Simulation summary

- 4H-SiC in P63mc, B on C's site next to Sc on Si's site, 4H polytype, charge -1, spin 1/2, on the hexagonal site of C and the quasi-cubic site of Si, about Cs symmetry, nucleus: C with 4 Si at 1.87 to 1.89 Å, 2.97 Å from the atom with the most spin, mean of 2 alike: HSE06 ¹³C hyperfine A-tensor eigenvalue closest to zero 5.49 MHz, A(¹³C) principal value (second largest in magnitude) 5.68 MHz, A(¹³C) principal value (largest in magnitude) 11.0 MHz, part of the ¹³C hyperfine constant a_iso due to core-electron spin polarization -1.34 MHz